DFT results

formula, symmetry, system, method, remark, result, measured
Ga2SeS, P-3m1, "sheet, 2 layers", r²SCAN+D3(BJ), -, EA 3.66 eV, -
gadolinia, Ia-3, -, PBEsol, -, unit cell dimension a 10.72 Å, a = 10.79 Å
GaInSSe, -, "As_Se in a sheet, 1 in 9", BLYP, doubtful, WF 5.51 eV, -
GeSb2Se2Te2, R3m, "sheet, 1 layer", rVV10, -, average nearest-neighbor distance ⟨dNN⟩ 2.908 Å; height difference Δz between the highest and lowest atoms 11.03 Å; unit cell dimension a 4.176 Å, -